| compound | space group | theory | remark | result |
|---|---|---|---|---|
| Na2NiRhGe2 | P-4m2, #115 | PBEsol | - | mass density 5.30 g/cm3; electronic density of states at the Fermi level N(EF) 0.61 per eV per atom |
| LaNiSiH | P-6m2, #187 | r²SCAN | - | mass density 6.14 g/cm3; energy relative to competing phases 183 meV/atom; atomisation energy per atom 4.49 eV/atom; electronic density of states at the Fermi level N(EF) 0.61 per eV per atom |
| TiPd2 | Immm | r2SCAN, for the best-conducting or the mean polarisation | above a zero of ε1 at 1.32 eV that is too damped to count | lowest plasmon energy for the electric field along the most conductive direction or averaged over directions 10.13 eV |
| TiSiAs | P4/nmm, #129 | r²SCAN | - | 300 K resistivity of 8-nm-wide square nanowires calculated with the r²SCAN functional 31.8 μΩ·cm |
| Th2AsS | P6_3/mmc, #194 | r²SCAN | - | room-temperature resistivity 29 μΩ·cm |
| SrAuGe | P6_3/mmc, #194 | r²SCAN | - | mass density 7.77 g/cm3; atomisation energy per atom 3.77 eV/atom; electronic density of states at the Fermi level N(EF) 0.505 per eV per atom |
| Hg3Sb2OF6 | C2, #5 | r²SCAN | - | calculated Kane parameter Ep for the transition across the lowest direct bandgap 4.54 eV |
| Tl4BS3Br | Cm, #8 | PBEsol | - | atomic volume 27 A^3/atom |
| RbTlTi2O5 | Cm, #8 | r²SCAN | - | E_f -2.7 eV/atom |
| cuprite-type silver oxide | - | HSE06 | - | magnetic moment 0.0 μB per atom |
| orthorhombic molybdenum ditelluride | - | r2SCAN+rVV10 | - | negative of the ratio of the real to the imaginary part of the permittivity at 633 nm 0.00; reflectivity at 633 nm 40 %; light transmittance τv of a layer of thickness 10 nm under daylight illumination 30 %; variation of reflectance R with polarisation at 633 nm 9 points; ⟨ε2^inter⟩ (λ = 800–2500 nm) 11.0; average 700–1350 nm optical absorption per particle volume for a small spherical nanoparticle in water 3.2 μm² per μm³ |
| Si17N21 | C2/m, #12 | r²SCAN | - | mass density 3.08 g/cm3; energy relative to competing phases 53 meV/atom; atomisation energy per atom 5.92 eV/atom |
| TlPd2Se3 | R-3m, #166 | r2SCAN+rVV10 | - | magnetic moment 0.0 μB per atom |
| SrPbS2 | I4_1/amd, #141 | r²SCAN | - | m*_DOS,e 1.05 m_0; electron effective mass in the lightest direction 0.23 m_0; effective electron mass mn* in the direction of largest mass 1.62 m_0; interband spacing to the next-higher band at the electron band edge 0.02 eV; hole density-of-states effective mass 1.73 m_0; lowest hole effective mass in any crystal direction 0.25 m_0 |
| MgZnO2 | I4_1/amd, #141 | r²SCAN | - | E_f -2.3 eV/atom |
| ThSnB | P63/mmc | PBE | - | magnetic moment 0.0 μB per atom |